formula & case & theory & remark & result \\
\hline
gaseous ZrCl2(NH2)⁻ & singlet, anion of: amidodichlorozirconium & ωB97X-D3(BJ) & - & ZPVE 0.682 eV; lowest harmonic frequency 74 cm-1; maximum harmonic vibrational wavenumber 3643 cm-1 \\
gaseous SrMe2 & name: dimethylstrontium & ωB97X-D3(BJ) & - & ZPVE 1.762 eV \\
gaseous GeCl(NMe2)⁻ & doublet, anion of: chloro(dimethylamido)germanium & ωB97X-D3(BJ) & - & ZPVE 2.238 eV \\
gaseous IrS2⁻ & singlet, anion of: iridium disulfide & ωB97X-D3(BJ) & - & ZPVE 0.072 eV \\
gaseous SbH2(SMe)⁻ & doublet, anion of: dihydrido(methanethiolato)antimony & ωB97X-D3(BJ) & - & ZPVE 1.376 eV; lowest harmonic frequency 110 cm-1; maximum harmonic vibrational wavenumber 3090 cm-1 \\
gaseous MoI2 & name: molybdenum diiodide & ωB97X-D3(BJ) & - & ZPVE 0.033 eV \\
gaseous RuO4⁺ & doublet, cation of: ruthenium tetroxide & ωB97X-D3(BJ) & - & ZPVE 0.308 eV; lowest harmonic frequency 270 cm-1; maximum harmonic vibrational wavenumber 1102 cm-1 \\
gaseous TaOF3 & name: trifluorooxotantalum & ωB97X-D3(BJ) & - & ZPVE 0.260 eV; lowest harmonic frequency 170 cm-1; maximum harmonic vibrational wavenumber 1052 cm-1 \\
gaseous MoF(NH2)⁻ & quartet, anion of: amidofluoromolybdenum & ωB97X-D3(BJ) & a ground state's spin is unsure & ZPVE 0.694 eV; lowest harmonic frequency 71 cm-1; maximum harmonic vibrational wavenumber 3612 cm-1 \\
gaseous VO(NH2)⁻ & quartet, anion of: amidooxovanadium & ωB97X-D3(BJ) & - & ZPVE 0.704 eV; lowest harmonic frequency 171 cm-1; maximum harmonic vibrational wavenumber 3635 cm-1 \\
gaseous ZnF(acac)⁺ & doublet, cation of: (acetylacetonato)fluorozinc & ωB97X-D3(BJ) & - & ZPVE 3.080 eV \\
gaseous NBr3 & name: nitrogen tribromide & ωB97X-D3(BJ) & - & ZPVE 0.149 eV \\
gaseous CO2⁻ & doublet, anion of: carbon dioxide & ωB97X-D3(BJ) & the ion is at best metastable & ZPVE 0.230 eV \\
gaseous TaHCl⁻ & triplet, anion of: chlorohydridotantalum & ωB97X-D3(BJ) & a ground state's spin is unsure & ZPVE 0.133 eV \\
gaseous NiF(OH)⁻ & doublet, anion of: fluoro(hydroxo)nickel & ωB97X-D3(BJ) & - & ZPVE 0.371 eV \\
gaseous SiHI⁻ & doublet, anion of: iodosilylene & ωB97X-D3(BJ) & - & ZPVE 0.181 eV \\